Calculated properties

We ran r2SCAN+rVV10 on a SrSn₂As₂(0001)/Pt(111) stack and found that its work of separation is 2.24 J/m^2, its minimum atom–atom distance between film and substrate is 2.52 Å and its work function difference (SrSn₂As₂ minus Pt) is -2.08 eV.
When Ba₃Sn₂P₄ [P2₁/c] is calculated with r2SCAN+rVV10, the net magnetic moment μ is 0.00 μB per atom.
When the Li₂O(111)/ScAl₃N₄(010) [wurtzite (11-20)] heterointerface is calculated with r2SCAN+rVV10 with HSE06 band edges, the valence band discontinuity ΔEv (positive if higher in Li₂O) is -0.669 eV and the conduction band discontinuity ΔEc (positive if higher in Li₂O) is 0.958 eV.
When a-AlHoO₃ on GaN is calculated with r2SCAN (remark: a learned potential made the glass), the insulator mass density ρ is 6.05 g cm⁻³ and the optical permittivity of the dielectric is 3.23.
When a SmRh(110)/CaO(100) stack, coincidence cell 2 is calculated with r2SCAN+rVV10, the minimum atom–atom distance between film and substrate is 2.50 Å and the interface dipole Δ is 1.97 eV.
We ran r2SCAN+rVV10 on a Fe(111)/VNi₃(101) stack and found that its work of separation is 5.40 J/m^2, its minimum atom–atom distance between film and substrate is 2.28 Å and its work function difference (Fe minus VNi₃) is -0.921 eV.
We ran r2SCAN+rVV10 on P-6m2 MoP(10-10) on F-43m AlAs(110) and found that its minimum atom–atom distance between film and substrate is 2.34 Å and its interface dipole Δ is 0.900 eV.
We ran r2SCAN+rVV10 with HSE06 band edges on a ScAl₃(100)/monoclinic ZrO₂(111) Schottky contact (remark: this method failed a lab check: a barrier's change between two metals on one substrate) and found that its Schottky barrier Φn is 0.934 eV and its Schottky barrier Φp is 4.27 eV.
When a TbZn(111)/Cu(111) stack is calculated with r2SCAN+rVV10, the work of separation is 2.90 J/m^2, the minimum atom–atom distance between film and substrate is 2.45 Å and the work function difference (TbZn minus Cu) is -1.12 eV.
We ran r2SCAN+rVV10 on a TbZn(111)/MoSe₂(0001) stack and found that its minimum atom–atom distance between film and substrate is 2.80 Å and its interface dipole Δ is -1.79 eV.
When a BiOBr(001)/Si(100) stack is calculated with r2SCAN+rVV10, the work of separation is 0.223 J/m^2, the minimum atom–atom distance between film and substrate is 3.00 Å and the interface dipole Δ is -0.915 eV.
When the TiCoSb(110)/Ge(110) heterointerface is calculated with r2SCAN+rVV10 with HSE06 band edges, the valence band discontinuity ΔEv (positive if higher in TiCoSb) is -0.334 eV and the conduction band discontinuity ΔEc (positive if higher in TiCoSb) is 0.395 eV.
When the SnO₂(101)–Ag(001) interface is calculated with r2SCAN+rVV10 (remark: this method failed a lab check: a work of adhesion's change between two substrates), the work of separation is 1.37 J/m^2, the work of adhesion Wad (at most 2γ_metal) is 1.37 J/m^2 and the wetting angle θ is 86.5 °.
We ran r2SCAN+rVV10 on an In(101)/Ta₅Si₃(101) stack and found that its work of separation is 2.56 J/m^2, its minimum atom–atom distance between film and substrate is 2.86 Å and its work function difference (In minus Ta₅Si₃) is 0.0662 eV.
When Imm2 Cu2GeTe3(010) on P2/c InTaO4(110) is calculated with r2SCAN+rVV10 (remark: this method failed a lab check: work of separation), the work of separation is 0.457 J/m^2.
When an AgAlSe₂(110)/YOF(0001) stack is calculated with r2SCAN+rVV10, the work of separation is 0.592 J/m^2, the minimum atom–atom distance between film and substrate is 1.72 Å and the interface dipole Δ is 1.49 eV.